First-principles data

Formula & Symmetry & Theory & Average 400–700 nm optical absorption per particle volume for a small spherical nanoparticle in water [μm² per μm³] \\
\hline
Ti5Te4 & I4/m & r²SCAN & 19.1 \\
Mn6Ni16Si7 & Fm-3m & r²SCAN & 15.7 \\